formula	space group	theory	calculated E_gap [eV]	lab value
monoclinic BaGaH5	P21, No. 4	HSE06	2.90	-
HgSi2O4	R-3m	HSE06	1.62	-
tetragonal LiCu2TaTe4	P-42m, No. 111	HSE06	1.73	-
NaHSe	Pmn21	HSE06	3.48	-
WO3	Cmcm	HSE06	2.15	WO3 (phase not stated): band gap = 2.6 eV (direct)
rhombohedral ordered CaHf0.5Zr0.5N2	R-3m, No. 166	DD-r2SCANH with spin-orbit coupling	1.52	-
triclinic Sr(HF)2(HF2)F	P1, No. 1	r2SCAN	8.14	-
hexagonal LuPdCd	P-62m, No. 189	r2SCAN	0.00	-
monoclinic WNSCl	C2, No. 5	HSE06	0.21	-
RbAuTe	Cmcm	HSE06	1.73	-
monoclinic GaSn2Br5	P21/c, No. 14	HSE06	3.05	-
Mg(ClO2)2	C2	DD-r2SCANH	6.27	-